DFT results

DFT-r2SCAN predicts that a neutral vacancy on the Pt sublattice (VPt) (next to 3 Ga) in hexagonal Mg4Pt2GaSi in P-6m2, #187 (32-atom simulation cell) has a mean outward displacement of first-shell atoms from the defect site of -0.082 Å and a maximum host-atom displacement Δr_max of 0.082 Å.

TASK predicts that substitutional Ga on the In site (GaIn) in monoclinic CaInO2Cl in C2/m, #12 (1/6 substitution) has a calculated largest gap near EF of 4.651 eV and a calculated occupied-unoccupied gap of 4.651 eV.

r2SCAN+D3(BJ) predicts that substitutional O on the F site (O(F)) (site 3 of 3) in monoclinic VB2F8 in C2/m, #12 (3.12% O-doped) has a total magnetic moment per cell of 11 Bohr magnetons and a largest on-site spin moment of 2.449 Bohr magnetons.

HSEsol gives the (100) surface of In3GaAl2N6 in C2 (5.0 Å film) an ionization potential of 5.69 eV.

DFT-PBEsol gives Ti2GaC MAX phase a lattice parameter along the a axis of 3.044 Å and a c-axis length of 13.30 Å. Experimentally, it has a = 3.07, c = 13.52 Å (MAX phase).

vdW-DF3-opt2 predicts that a (100)-oriented surface of orthorhombic AlBiO4 in Cmmm, #65 (9.7 Å thick layer) has an E_vac − EF of 7.13 eV.

DFT-HSE06 predicts that a (010)-oriented surface of monoclinic Ga4N2PAs in Cm, #8 (7.1 Å thick layer) (remark: doubtful: it includes the strain energy of another functional's geometry) has a surface formation energy of 0.15 J/m^2.

PBEsol+DMFT predicts that cubic ordered FeGa0.5Al0.5 in Pm-3m, #221 has a maximum PM-phase persistent d-shell moment of 0.830 Bohr magnetons and a highest instantaneous on-site magnetic moment of the d electrons of 1.874 Bohr magnetons.